{"formula": "methylated amorphous SiO₂ with 2.8 Si-CH₃/nm² and 1.4 OH/nm² (model of SiOCH)", "case": "reaction OH* + Si(nBu)(OH)3 → C4H11O3Si* + H2O (Si(nBu)(OH)3 = butyltrihydroxysilane), 1.45 nm² supercell, gas pressure 10 Pa", "xc": "transition-state theory on r²SCAN+rVV10", "remark": "this method missed its lab check on sticking probabilities; one patch of a glass that a learned potential made; the slab may have a lower form; with estimated vibrations", "lg(A/s⁻¹) for the forward reaction of the adsorbed reactant, T = 250 °C": 12.5, "log10[k(250 °C)/s⁻¹] for the adsorbed precursor state reacting": -0.5}
{"formula": "amorphous Si3N4 with 4.3 NH2 and 4.3 NH per nm²", "case": "reaction [C2H3O2]* + RuCp2 → C5H5* + [C2H3O2]Ru(C5H5) (RuCp2 = bis(cyclopentadienyl)ruthenium) at a full inhibitor layer of acetic acid (bound by AcOH + NH2* → C2H3O2* + NH3; 4.3 per nm²), less one molecule per cell,, 1.16 nm² cell, gas at 10 Pa", "xc": "transition-state theory on r²SCAN+rVV10", "remark": "not checked against measurements; from a constrained structure, not a true saddle; its edge-sharing tetrahedra may be unusually reactive; one patch of a glass that a learned potential made; the slab has a lower form; with estimated vibrations", "lg(A/s⁻¹) for the forward reaction of the adsorbed reactant, T = 250 °C": 11.8, "log10[k(250 °C)/s⁻¹] for the adsorbed precursor state reacting": -34.6}
{"formula": "Cu2O(100) with 5.6 bridging OH per nm² (a model of copper's native oxide)", "case": "reaction Ru(tmm)(CO)3 → C7H5O3Ru* + H* (by C-H scission; Ru(tmm)(CO)3 = tricarbonyl(trimethylenemethane)ruthenium), 1.43 nm² cell, gas at 10 Pa", "xc": "transition-state theory on r²SCAN+rVV10", "remark": "this method missed its lab check on sticking probabilities; a lower path may exist; with estimated vibrations", "lg(A/s⁻¹) for the forward reaction of the adsorbed reactant, T = 250 °C": 12.3, "log10[k(250 °C)/s⁻¹] for the adsorbed precursor state reacting": -1.7}
{"formula": "amorphous Ta₂O₅ with 4.7 OH/nm²", "case": "reaction [C6H5N]H* + Hf(NMe2)4 → [C6H5N]Hf(NMe2)3* + HNMe2 (Hf(NMe2)4 = tetrakis(dimethylamido)hafnium) at a full inhibitor layer of aniline (bound by aniline + OH* → C6H6N* + H2O; 3.9 per nm²), less one molecule per cell,, 1.27 nm² supercell, gas pressure 10 Pa", "xc": "transition-state theory on r²SCAN+rVV10", "remark": "not checked against measurements; from a constrained structure, not a true saddle; one patch of a glass that a learned potential made; the slab has a lower form; the true top may be higher; with estimated vibrations", "lg(A/s⁻¹) for the forward reaction of the adsorbed reactant, T = 250 °C": 8.5, "log10[k(250 °C)/s⁻¹] for the adsorbed precursor state reacting": 0.7}
{"formula": "bare ruthenium(0001)", "case": "reaction Hf(NMe2)4 → Hf(NMe2)3* + NMe2* (Hf(NMe2)4 = tetrakis(dimethylamido)hafnium) at a full inhibitor layer of methanesulfonic acid (bound by MeSO3H → CH3SO3* + ½ H2; 5.7 per nm²), 1.57 nm² supercell, gas pressure 10 Pa", "xc": "transition-state theory on r²SCAN+rVV10", "remark": "not checked against measurements; a structure isn't fully relaxed; an inhibitor lifts off the surface, over an unknown barrier; from a constrained structure, not a true saddle; includes a rearrangement of the surface; the inhibitors move aside, over an unknown barrier; with estimated vibrations", "lg(A/s⁻¹) for the forward reaction of the adsorbed reactant, T = 250 °C": 8.6, "log10[k(250 °C)/s⁻¹] for the adsorbed precursor state reacting": -27.4}
{"formula": "Si(100)-(2×1) with two Cl per dimer, one on each dimer atom", "case": "reaction B2H6 → B2H5* + H* (opening one of the surface's Si-Si bonds), 1.18 nm² supercell, gas pressure 10 Pa", "xc": "transition-state theory on r²SCAN+rVV10", "remark": "this method missed its lab check on sticking probabilities; with estimated vibrations", "lg(A/s⁻¹) for the forward reaction of the adsorbed reactant, T = 250 °C": 11.2, "log10[k(250 °C)/s⁻¹] for the adsorbed precursor state reacting": -12.4}
{"formula": "amorphous HfO2 with 6.7 OH per nm²", "case": "reaction Ru(tmm)(CO)3 → Ru(tmm)(CO)2* + CO (Ru(tmm)(CO)3 = tricarbonyl(trimethylenemethane)ruthenium) at a full inhibitor layer of butylphosphonic acid (bound by BuPO3H2 + OH* → PC4H10O3* + H2O; 3.3 per nm²), less one molecule per cell,, 1.19 nm² cell, gas at 10 Pa", "xc": "transition-state theory on r²SCAN+rVV10", "remark": "not checked against measurements; an unconfirmed saddle; one patch of a glass that a learned potential made; with estimated vibrations", "lg(A/s⁻¹) for the forward reaction of the adsorbed reactant, T = 250 °C": 13.2, "log10[k(250 °C)/s⁻¹] for the adsorbed precursor state reacting": -8.2}
{"formula": "bare molybdenum(110)", "case": "reaction AlMe2(OiPr) → AlMe2* + OiPr* (AlMe2(OiPr) = isopropoxodimethylaluminium), 1.12 nm² supercell, gas pressure 10 Pa", "xc": "transition-state theory on r²SCAN+rVV10", "remark": "this method missed its lab check on sticking probabilities; a lower path may exist; other bonds change too; with estimated vibrations", "lg(A/s⁻¹) for the forward reaction of the adsorbed reactant, T = 250 °C": 12.7, "log10[k(250 °C)/s⁻¹] for the adsorbed precursor state reacting": 7.3}
{"formula": "bare tungsten(110)", "case": "reaction CF3C2H4SH → C3H4F3S* + H* (by C-H scission), 1.13 nm² supercell, gas pressure 10 Pa", "xc": "transition-state theory on r²SCAN+rVV10", "remark": "this method missed its lab check on sticking probabilities; with estimated vibrations", "lg(A/s⁻¹) for the forward reaction of the adsorbed reactant, T = 250 °C": 13.2, "log10[k(250 °C)/s⁻¹] for the adsorbed precursor state reacting": 7.5}
{"formula": "pristine TiN(100)", "case": "reaction Ru(C6H6)(chd) → Ru(chd)* + C6H6* (Ru(C6H6)(chd) = (benzene)(1,3-cyclohexadiene)ruthenium) at a full inhibitor layer of aniline (bound by aniline → C6H6N* + ½ H2; 4.5 per nm²), less one molecule per cell,, 1.78 nm² supercell, gas pressure 10 Pa", "xc": "transition-state theory on r²SCAN+rVV10", "remark": "not checked against measurements; from a constrained structure, not a true saddle; its electronic state is in doubt; with estimated vibrations", "lg(A/s⁻¹) for the forward reaction of the adsorbed reactant, T = 250 °C": 13.0, "log10[k(250 °C)/s⁻¹] for the adsorbed precursor state reacting": -17.5}
{"formula": "bare copper(111)", "case": "reaction Hf(NMe2)4 → Hf(NMe2)3* + NMe2* (Hf(NMe2)4 = tetrakis(dimethylamido)hafnium) at a full inhibitor layer of (dimethylamino)dimethyl(octyl)silane (bound by SiMe2(nOct)(NMe2) → SiC12H28N* + ½ H2; 1.3 per nm²), 1.48 nm² supercell, gas pressure 10 Pa", "xc": "transition-state theory on r²SCAN+rVV10", "remark": "not checked against measurements; an unconfirmed saddle; the inhibitors move aside, over an unknown barrier; with estimated vibrations", "lg(A/s⁻¹) for the forward reaction of the adsorbed reactant, T = 250 °C": 9.9, "log10[k(250 °C)/s⁻¹] for the adsorbed precursor state reacting": -1.2}
{"formula": "bare cobalt(0001)", "case": "reaction Ru(dmbd)(CO)3 → Ru(dmbd)(CO)2* + CO* (Ru(dmbd)(CO)3 = tricarbonyl(2,3-dimethylbutadiene)ruthenium), 0.84 nm² supercell, gas pressure 10 Pa", "xc": "transition-state theory on r²SCAN+rVV10", "remark": "this method missed its lab check on sticking probabilities", "lg(A/s⁻¹) for the forward reaction of the adsorbed reactant, T = 250 °C": 13.3, "log10[k(250 °C)/s⁻¹] for the adsorbed precursor state reacting": 12.3}